Ra<sub>2</sub>GdNpO<sub>6</sub> in Fm-3m
functional: r²SCAN+U
average atomic basin volume of radium from Bader analysis: 27.5 Å³
average atomic basin volume of gadolinium from Bader analysis: 14.0 Å³
average atomic basin volume of neptunium from Bader analysis: 14.6 Å³
average atomic basin volume of oxygen from Bader analysis: 15.0 Å³

Hf<sub>2</sub>N<sub>2</sub>Se in Immm
functional: r²SCAN
electron effective mass along b: 0.32 m0
effective mass of electrons along the crystallographic a axis: 0.38 m0

Zr<sub>2</sub>InAl<sub>2</sub> in P4/mbm
functional: r²SCAN
resistivity–mean free path product along the worst axis: 29.5 ×10⁻¹⁶ Ω m²

ordered Zr<sub>0.5</sub>Ti<sub>0.5</sub>N in I4<sub>1</sub>/amd
functional: r²SCAN
ε″ (interband, 3 eV): 2.4
ε″ (interband, 5 eV): 6.5